| crystal | space group | theory | formation energy [eV atom⁻¹] |
|---|---|---|---|
| In5GaAs5Sb | #156 | PET-MAD-S 1.6 (machine-learned potential) | -0.3 |